PW91 run on cubic MgRu₂ (Fd3̄m, #227) finished: E_form = 0.15 eV atom⁻¹
DFT-PBEsol run on K2PdBr4 (P4/mmm) finished: E_form = -1.29 eV atom⁻¹ [experiment: formation enthalpy = -938.1 kJ/mol (298 K)]
DFT-PBEsol run on Cs3NaCl4 (Pm-3m) finished: E_form = -1.88 eV atom⁻¹
PET-OMAD-S (machine-learned potential) run on cubic Cu₄BrCl₃ (P4̄3m, #215) finished: E_form = -0.38 eV atom⁻¹
PET-OMat-S (machine-learned potential) run on NbRuSi2 (I-4m2) finished: E_form = -0.28 eV atom⁻¹
DFT (LDA) run on trigonal GaInP₂ (P3m1, #156) finished: E_form = -0.28 eV atom⁻¹
PET-OMat-S (machine-learned potential) run on cubic perovskite CsCaBr3 (Pm-3m) finished: E_form = -2.12 eV atom⁻¹
DFT (LDA) run on trigonal TaVN (P3m1, #156) finished: E_form = -1.11 eV atom⁻¹
MACE-MPA-0 (machine-learned potential) run on tetragonal Ta₂HfC₃ (I4/mmm, #139) finished: E_form = -0.81 eV atom⁻¹
DFT (LDA) run on chalcopyrite GaAlN₂ (remark: doubtful: it includes the strain energy of another functional's geometry) finished: E_form = -1.29 eV atom⁻¹
DFT (LDA) run on tetragonal Ni₂Si (I4/mmm, #139) finished: E_form = -0.46 eV atom⁻¹ [experiment: Ni2Si (δ, orthorhombic, Pnma): formation enthalpy = -33.6 kcal/mol]
PET-OMat-S+D3(BJ) (machine-learned potential) run on tetragonal InAl₂PAs₂ (I4̄m2, #119) finished: E_form = -0.36 eV atom⁻¹